Computed values

r2SCAN with HSE06 band edges gives Lu3Si5 on a silicon(111) substrate (remark: this method failed its lab check) an E_c − E_F at the interface of 0.15 eV and an E_F − E_v at the interface of 0.97 eV.
r2SCAN gives ZrZn2 on an AlGaN2(0001) substrate a specific interfacial energy of -0.71 J/m^2.
r2SCAN predicts that LaSi on 3C-SiC(001) has a specific interfacial energy of 1.73 J/m^2.
a dielectric-dependent hybrid+SOC gives LaAlO3/Na0.5Ag0.5TaO3 on LaAlO3(001) a band offset VBM(LaAlO3) − VBM(Na0.5Ag0.5TaO3) of -0.895 eV, a calculated band gap E_g of LaAlO3 of 5.680 eV and a calculated band gap E_g of Na0.5Ag0.5TaO3 of 3.121 eV.
r2SCAN with HSE06 band edges predicts that TaN on β-Ga2O3(010) (remark: this method failed its lab check) has an E_c − E_F at the interface of 0.32 eV and an E_F − E_v at the interface of 3.87 eV.
r2SCAN gives Cu alloyed with Ga (T = 550 K) a grain boundary segregation free energy of -0.226 eV, a segregation energy at the most favorable site of -0.296 eV and a change in crystal volume due to one solute atom of 2.931 Å³.
r2SCAN+rVV10 with HSE06 band edges predicts that a film of cadmium(0001) on zinc blende-type silicon carbide (110) has an E_c − E_F at the interface of 0.60 eV.
r2SCAN+rVV10 gives dihafnium silicide (211) [I4/mcm] on thorium(111) [Fm-3m] an interfacial work of separation of 2.71 J/m^2, a smallest cross-interface atomic separation of 2.78 Å and a contact potential V_c of 0.61 eV.
r2SCAN+rVV10 with HSE06 band edges gives a lanthanum indate (100) [Pnma]/cobalt(II,III) oxide (110) [Fd-3m] junction a band offset VBM(LaInO3) − VBM(Co3O4) of -1.17 eV and a band offset CBM(LaInO3) − CBM(Co3O4) of -0.03 eV.
r2SCAN+rVV10 with HSE06 band edges predicts that a barium orthotitanate (001) [P21/c]/Li2PdO2(001) [Immm] junction has a band offset VBM(Ba2TiO4) − VBM(Li2PdO2) of -0.31 eV and a band offset CBM(Ba2TiO4) − CBM(Li2PdO2) of 2.21 eV.
r2SCAN with HSE06 band edges gives ScIn3 on an AlGaSb2(110) substrate (remark: this method failed its lab check) an E_c − E_F at the interface of 0.28 eV and an E_F − E_v at the interface of 0.57 eV.
r2SCAN+rVV10 with HSE06 band edges gives I-42d CuAlSe2(101) on C2/c Y2MoO6(110) a band offset VBM(CuAlSe2) − VBM(Y2MoO6) of 2.21 eV and a band offset CBM(CuAlSe2) − CBM(Y2MoO6) of 1.19 eV.
a dielectric-dependent hybrid+SOC predicts that a β-Al1.25In0.5Ga0.25O3/β-Al0.75In0.5Ga0.75O3 heterostructure, (−201) orientation, at the in-plane lattice constant of β-Al1.25In0.5Ga0.25O3 (remark: this method failed a lab check: barrier for holes) has a band offset VBM(β-Al1.25In0.5Ga0.25O3) − VBM(β-Al0.75In0.5Ga0.75O3) of -0.199 eV.
r2SCAN+rVV10 predicts that tungsten mononitride (0001) [P-6m2] on aluminum fluoride (10-11) [R-3c] (remark: this method failed a lab check: work of separation) has an interfacial work of separation of 1.41 J/m^2.
r2SCAN+rVV10 with HSE06 band edges gives P63mc InN(0001)A on R-3m GeSb2Te4(0001) a band offset VBM(InN) − VBM(GeSb2Te4) of -1.50 eV.
r2SCAN+rVV10 predicts that a silver indium sulfide (110) [I-42d]/AlInP2(100) [P-4m2] [zincblende (110)] junction, lattice match 3 (remark: this method missed its lab check) has a band offset VBM(AgInS2) − VBM(AlInP2) of -0.10 eV and a band offset CBM(AgInS2) − CBM(AlInP2) of -1.12 eV.